Simulation summary

compound & system & theory & remark & result \\
\hline
bare W(110) & tetrakis(dimethylamido)hafnium adsorbed on a full inhibitor layer of HCOOH (bound by HCOOH → CHO2* + ½ H2; 7.4 per nm²), less one molecule per cell,, 1.48 nm² cell, gas at 10 Pa & transition-state theory on rev-vdW-DF2//r2SCAN+rVV10 & not checked against measurements; a better pose may have been missed; with estimated vibrations & log10 of the equilibrium fractional coverage by the intact molecule at 250 °C, ignoring reactions -9.0 \\
amorphous SiO$_2$ with 4.1 OH/nm² & bis(ethylcyclopentadienyl)ruthenium adsorbed on a full inhibitor layer of (diethylamino)trimethylsilane (bound by SiMe3(NEt2) + H* → SiC3H9* + C4H11N; 2.8 per nm²), 1.45 nm² cell, gas at 10 Pa & transition-state theory on ωB97M-V//r2SCAN+rVV10 & not checked against measurements; one patch of a glass that a learned potential made; the slab has a lower form; with estimated vibrations & log10 of the equilibrium fractional coverage by the intact molecule at 250 °C, ignoring reactions -8.0 \\
Ru (0001), bare & bis(ethylcyclopentadienyl)ruthenium adsorbed on a full inhibitor layer of methanesulfonic acid (bound by MeSO3H → CH3SO3* + ½ H2; 5.7 per nm²), less one molecule per cell,, 1.57 nm² cell, gas at 10 Pa & transition-state theory on r2SCAN+rVV10 & not checked against measurements; with estimated vibrations & log10 of the equilibrium fractional coverage by the intact molecule at 250 °C, ignoring reactions -6.9 \\
Mo (110), bare & benzaldehyde adsorbed, 1.12 nm² cell, gas at 10 Pa & transition-state theory on rev-vdW-DF2//r2SCAN+rVV10 & this method missed its lab check on desorption & log10 of the equilibrium fractional coverage by the intact molecule at 250 °C, ignoring reactions 0.0 \\
amorphous HfO$_2$ with 6.7 OH/nm² & tris(dimethylamino)(methyl)silane adsorbed, 1.19 nm² cell, gas at 10 Pa & transition-state theory on HSE06-D3(BJ)//r2SCAN+rVV10 & not checked against measurements; one patch of a glass that a learned potential made & log10 of the equilibrium fractional coverage by the intact molecule at 250 °C, ignoring reactions -3.7 \\
Cu (111), bare & isopropoxodimethylaluminium adsorbed, 0.88 nm² cell, gas at 10 Pa & transition-state theory on r2SCAN+rVV10 & - & log10 of the equilibrium fractional coverage by the intact molecule at 250 °C, ignoring reactions -0.1 \\
amorphous Si3N4 with 4.3 NH2 and 4.3 NH per nm² & MoO2Cl2 adsorbed on a full inhibitor layer of butyltrihydroxysilane (bound by Si(nBu)(OH)3 + NH2* → SiC4H11O3* + NH3; 3.4 per nm²), less one molecule per cell,, 1.16 nm² cell, gas at 10 Pa & transition-state theory on rev-vdW-DF2//r2SCAN+rVV10 & not checked against measurements; one patch of a glass that a learned potential made; the reference layer relaxed to a lower form; the slab has a lower form; with estimated vibrations & log10 of the equilibrium fractional coverage by the intact molecule at 400 °C, ignoring reactions -6.1 \\
amorphous Al2O3 with 7.2 OH per nm² & MoCl5 adsorbed on a full inhibitor layer of aniline (bound by aniline + OH* → C6H6N* + H2O; 4.5 per nm²), 1.11 nm² cell, gas at 10 Pa & transition-state theory on rev-vdW-DF2//r2SCAN+rVV10 & not checked against measurements; one patch of a glass that a learned potential made; the slab has a lower form; with estimated vibrations & log10 of the equilibrium fractional coverage by the intact molecule at 400 °C, ignoring reactions -9.3 \\